Computed values

Compound	Symmetry	Method	Speed of sound (shear waves, polycrystal) [km s⁻¹]	θ<sub>D</sub> from elastic constants [K]
TiNbWAl	No. 139	PET-OMAD-S (machine-learned potential)	2.785	366.5